{"compound": "NiSbO2", "space_group": "C2221, no. 20", "system": "neutral v_Sb defect, 32-site supercell", "method": "HSE06", "DOS near EF (about ±0.4 eV) [states/eV per atom]": 0.036, "spin polarization near EF [%]": -98.49, "net μ_spin per cell [μ_B]": 11, "maximum atom-resolved spin moment [μ_B]": 1.633}
{"compound": "ZrNb2CrC4", "space_group": "R3m, no. 160", "method": "r²SCAN", "magnetic moment per atom [μB per atom]": 0.29}
{"compound": "InAl3AsSb3", "space_group": "Pm, no. 6", "method": "GW (G0W0 from r2SCAN)", "computed max. energy gap near EF [eV]": 0.897, "computed gap between the highest occupied and lowest unoccupied levels [eV]": 0.897}
{"compound": "TaV8Mo", "space_group": "C2/m", "method": "HSE06", "formation energy [eV/atom]": -0.02}
{"compound": "TiCu2", "space_group": "Cmcm", "system": "(100) surface, 3.9 Å film", "method": "r²SCAN", "γ_surf [J/m²]": 2.04}
{"compound": "Hf2Au3", "space_group": "P4/nmm, no. 129", "system": "(001)-oriented surface, 14.9 Å slab", "method": "LDA", "computed band gap [eV]": 0.00}
{"compound": "YLu3Cu4C4", "space_group": "I-42m, no. 121", "method": "PET-OMat-S (machine-learned potential)", "bulk modulus B [GPa]": 122}
{"compound": "O1-NiO2", "space_group": "P-3m1, no. 164", "system": "Zn_Ni defect, dopant: Zn, 5.56%", "method": "rVV10", "computed max. energy gap near EF [eV]": 0.416, "computed gap between the highest occupied and lowest unoccupied levels [eV]": 0.191}
{"compound": "MgRuIrGe", "space_group": "F-43m, no. 216", "system": "(110)-oriented surface, 8.5 Å slab", "method": "r²SCAN", "computed band gap [eV]": 0.00}
{"compound": "Zr8Ga4CN3", "space_group": "P-3m1, no. 164", "system": "neutral v_N defect (site 2 of 2), 48-atom supercell, referenced to the pure elements", "method": "PET-OMAD-S (machine-learned potential)", "defect formation energy [eV]": 4.60}
{"compound": "Ag2CdSnSTe3", "space_group": "Cm, no. 8", "system": "Cu_Cd defect, on 1 of 4 sublattice sites", "method": "r²SCAN", "a [Å]": 8.584, "unit cell dimension b [Å]": 8.898, "lattice constant c [Å]": 7.670, "doped-site bond distance d_avg, averaged over the 4 nearest neighbours [Å]": 2.539, "lattice volume change on a per-atom basis [%]": -2.413}
{"compound": "GaAl3As4", "space_group": "Cm, no. 8", "experiment": "Ga0.25Al0.75As (alloy, F-43m): band gap 2.0 eV (300 K, indirect, Schottky barrier photoresponse)", "method": "r2SCAN0", "computed max. energy gap near EF [eV]": 2.952, "computed gap between the highest occupied and lowest unoccupied levels [eV]": 2.952}